[r2SCAN with spin–orbit coupling] cubic MnCoNiZn (F-43m): orbital moment per Mn atom (M ∥ a) = 0.008 μB, orbital moment per Co atom (M ∥ a) = 0.039 μB, orbital moment per Ni atom (M ∥ a) = 0.019 μB
[r2SCAN] tetragonal Y5GeP4 (I4/m): CIE 1976 lightness = 63, CIELAB red-green coordinate a* = 2, CIELAB b* (+ yellow, − blue) = 1, C* = 2
[r2SCAN+rVV10] rhombohedral Sc(HCO2)3 (R-3c): in-plane electron effective mass m*_ab = 7.2 m_0, electron effective mass along the c axis = 0.64 m_0
[r2SCAN] cubic TiCoIrZn (F-43m): average QTAIM charge of Ti = 1.51 e, average QTAIM charge of Co = -0.23 e, average QTAIM charge of Ir = -1.56 e, average QTAIM charge of Zn = 0.28 e